Computed values

1. monoclinic Ni<sub>5</sub>O<sub>8</sub> (C2/m, monoclinic): r2SCAN (remark: not the ground state) unit cell dimension a 9.164 Å, lattice parameter b 5.578 Å, length of lattice vector c 4.770 Å, calculated density 5.772 g/cm³, mean distance to the closest neighbouring atom 1.854 Å, lattice angle β of the conventional cell 95.90 degrees
2. orthorhombic Al<sub>2</sub>Mn (Fddd, orthorhombic): r2SCAN net magnetic moment μ 0.7 μ_B/atom
3. monoclinic Ir<sub>3</sub>Ba<sub>2</sub>O<sub>8</sub> (110) surface (C2/m, monoclinic), film 11.1 angstroms in thickness: LDA DOS near E<sub>F</sub> (about ±0.2 eV) 0.514 states/eV per atom
4. PtAu2Cu3 (C2/m): r2SCAN+SOC DOS near E<sub>F</sub> (about ±0.4 eV) 0.301 states/eV per atom
5. rhombohedral Zr<sub>3</sub>Hf<sub>4</sub>C<sub>7</sub> (R-3m, rhombohedral), neutral Zr vacancy (VZr) (site 2 of 2), 42-atom supercell, elemental reference states: r2SCAN+SOC (remark: doubtful: it includes the strain energy of another functional's geometry) formation enthalpy 9.8 eV
6. orthorhombic Ir<sub>2</sub>ZrSi (Cmcm, orthorhombic): r2SCAN+SOC DOS near E<sub>F</sub> (about ±0.2 eV) 0.567 states/eV per atom
7. TaVN (P3m1): PET-OMat-S (machine-learned potential) shear modulus (VRH average) 90.79 GPa, polycrystalline Young's modulus (Hill) 241.1 GPa, single-crystal elastic constant C11 391.0 GPa, single-crystal elastic constant C12 136.8 GPa, single-crystal elastic constant C13 163.9 GPa, single-crystal elastic constant C33 388.2 GPa
8. SrCaMgPSb (Cmc21), neutral Sr vacancy, 30-atom cell, from the pure elements: optB88-vdW (remark: doubtful: it includes the strain energy of another functional's geometry) formation enthalpy 4.6 eV